Computed values

crystal, space group, case, method, result, observed
monoclinic CsLuSeS, P2/m, 1 + 1 superlattice, SevenNet-l3i5 (machine-learned potential), shear modulus (Hill average) 22.71 GPa; Young's modulus (Hill average) 56.96 GPa; Poisson's ratio (Hill average) 0.254; longitudinal speed of sound in a polycrystal 3.452 km/s; transverse speed of sound in a polycrystal 1.982 km/s; elastic Debye temperature 210.7 K, -
orthorhombic ScNbO₄ (scandium niobium oxide), Cmmm, -, SevenNet-0 (machine-learned potential), shear modulus (Hill average) 75.65 GPa; Young's modulus (Hill average) 198.7 GPa; highest zone-centre vibration of the computed cell 743.2 cm⁻¹, -
AlAs (aluminum arsenide), -, -, DFT (r2SCAN), shear modulus (Hill average) 45.26 GPa; Young's modulus (Hill average) 113.4 GPa; elastic constant C11 117.6 GPa; elastic constant C12 55.98 GPa; elastic constant C44 58.56 GPa; Poisson's ratio (Hill average) 0.253, "shear modulus 44 GPa, Young's modulus 116 GPa, C11 119.9 GPa (zincblende), C12 57.5 GPa (zincblende), C44 57.2 GPa (zinc blende, 300 K), Poisson's ratio 0.27"
PbCdSeS, R3m, -, PET-OMAD-S (machine-learned potential), shear modulus (Hill average) 24.60 GPa; Young's modulus (Hill average) 65.26 GPa; elastic constant C11 92.85 GPa; elastic constant C12 47.73 GPa; elastic constant C13 47.66 GPa; elastic constant C33 91.37 GPa, -
monoclinic CeYCu₂Zn₂P₄, Pc, 2 + 2 superlattice, PET-OMat-S (machine-learned potential), shear modulus (Hill average) 39.10 GPa; Young's modulus (Hill average) 101.6 GPa; Poisson's ratio (Hill average) 0.299; longitudinal speed of sound in a polycrystal 4.951 km/s; transverse speed of sound in a polycrystal 2.650 km/s; elastic Debye temperature 334.9 K, -
monoclinic TiVGe₂Si₂, P2, 2 + 2 superlattice, SevenNet-l3i5 (machine-learned potential), shear modulus (Hill average) 63.65 GPa; Young's modulus (Hill average) 165.9 GPa, -
monoclinic intermetallic Ir₂Cu₃Ni₃, P2/c, 2 + 2 superlattice, PET-OMat-S (machine-learned potential), shear modulus (Hill average) 90.35 GPa; Young's modulus (Hill average) 236.0 GPa; Poisson's ratio (Hill average) 0.306; longitudinal speed of sound in a polycrystal 5.065 km/s; transverse speed of sound in a polycrystal 2.678 km/s; elastic Debye temperature 385.3 K, -
Co4NiPtCu2, P2/m, 1 + 1 superlattice, SevenNet-l3i5 (machine-learned potential), shear modulus (Hill average) 71.65 GPa; Young's modulus (Hill average) 192.5 GPa; Poisson's ratio (Hill average) 0.344; longitudinal speed of sound in a polycrystal 5.281 km/s; transverse speed of sound in a polycrystal 2.578 km/s; elastic Debye temperature 377.9 K, -
monoclinic ZrTiSiGe, Pm, 1 + 1 superlattice, PET-OMat-S (machine-learned potential), shear modulus (Hill average) 77.07 GPa; Young's modulus (Hill average) 193.8 GPa; highest zone-centre vibration of the computed cell 359.0 cm⁻¹, -
Cu2ScGaO4, P-3m1, 1 + 1 superlattice, DFT-PBEsol, shear modulus (Hill average) 50.19 GPa; Young's modulus (Hill average) 135.8 GPa; highest zone-centre vibration of the computed cell 743.8 cm⁻¹; Poisson's ratio (Hill average) 0.353; longitudinal speed of sound in a polycrystal 6.401 km/s; transverse speed of sound in a polycrystal 3.054 km/s, -
WMoSe2S2, P-6m2, 4 + 4 superlattice, PBE+D3(BJ), shear modulus (Hill average) 45.40 GPa; Young's modulus (Hill average) 109.2 GPa; elastic constant C11 218.2 GPa; elastic constant C12 46.08 GPa; elastic constant C13 12.71 GPa; elastic constant C33 67.92 GPa, -
trigonal CdZn₃SeSTe₂, P3m1, 1 + 1 superlattice, Stillinger-Weber (force field), shear modulus (Hill average) 30.65 GPa; Young's modulus (Hill average) 80.77 GPa; elastic constant C11 124.2 GPa; elastic constant C12 61.28 GPa; elastic constant C13 46.28 GPa; elastic constant C33 111.7 GPa, -
hexagonal YNbN₂Se, P-6m2, -, PET-MAD-S 1.6 (machine-learned potential), shear modulus (Hill average) 50.25 GPa; Young's modulus (Hill average) 135.4 GPa; elastic constant C11 220.5 GPa; elastic constant C12 144.8 GPa; elastic constant C13 90.25 GPa; elastic constant C33 244.5 GPa, -
monoclinic TaWGeSi₃, Cm, -, PET-MAD-S 1.6 (machine-learned potential), shear modulus (Hill average) 142.3 GPa; Young's modulus (Hill average) 333.2 GPa; highest zone-centre vibration of the computed cell 366.5 cm⁻¹; Poisson's ratio (Hill average) 0.171; longitudinal speed of sound in a polycrystal 5.950 km/s; transverse speed of sound in a polycrystal 3.748 km/s, -
monoclinic Si₃GeSn₂, Cm, -, GFN1-xTB (tight binding), shear modulus (Hill average) 26.91 GPa; Young's modulus (Hill average) 72.08 GPa; Poisson's ratio (Hill average) 0.339; Vickers hardness (empirical estimate) 4.063 GPa; longitudinal speed of sound in a polycrystal 5.053 km/s; transverse speed of sound in a polycrystal 2.492 km/s, -
cubic Ba₂TaSnO₆ (barium tantalum tin oxide), Fm-3m, 1 + 1 superlattice, MACE-MPA-0 (machine-learned potential), shear modulus (Hill average) 62.07 GPa; Young's modulus (Hill average) 151.7 GPa; Poisson's ratio (Hill average) 0.222; longitudinal speed of sound in a polycrystal 4.900 km/s; transverse speed of sound in a polycrystal 2.928 km/s; elastic Debye temperature 388.0 K, -